Computed values

| Crystal | Symmetry | Method | Energy per atom referenced to the P321 structure [meV/atom] |
|---|---|---|---|
| MoAl5 | P6_322 | PET-OMAD-S (machine-learned potential) | 1.18 |